Computed values

HSE06 gives Ba2Sr2Ti2Se7S (P1, no. 1) a nearest-neighbor distance averaged over Se atoms of 2.366 Å.